## reaction Si(CH3)3(OCH(CH2N(CH3)2)(CH3))* → Si(CH3)2(OCH(CH2N(CH3)2)(CH3))* + CH3* on Ni(111)
harmonic transition-state theory on r2SCAN+rVV10//rev-vdW-DF2 results
remark: the same calculation in rev-vdW-DF2 missed its lab check on barriers
log10 k_fwd (s⁻¹) at 200 °C: -7.2
log10 k_fwd (s⁻¹) at 300 °C: -3.9
log10 k_fwd (s⁻¹) at 400 °C: -1.6
log10 of the site-normalized backward rate constant in s⁻¹ at unit coverages, 300 °C: -9.1
log10 of the reaction probability per gas-surface collision at 300 °C: -8.1

## reaction MoO2(acac)2* → MoO2(acac)* + acac* on Mo(110) precovered with 14.3 Zn per nm², 1.75 nm² cell, acac: acetylacetonate
harmonic transition-state theory on rev-vdW-DF2 results
remark: this method missed its lab check on clean surfaces' barriers; DFT didn't follow the whole path; may be too fast, as any rise to the separated fragments isn't counted
log10 k_fwd (s⁻¹) at 200 °C: 2.3
log10 k_fwd (s⁻¹) at 300 °C: 4.3
log10 k_fwd (s⁻¹) at 400 °C: 5.6
log10 of the reaction probability per gas-surface collision at 300 °C: -0.5